DFT results

[HISS] Cl_i near the SiO2/Si3N4 interface, 2.5 Å deep in the amorphous SiO2 measured from interface #2, number of bonds: 1 to N for charge +1 e, 1 to Si for charge -1 e (remark: one site in one model; the same calculation in HSE06 missed its lab check): ε(0/-1) − E_VBM, a-Si3N4 = 1.76 eV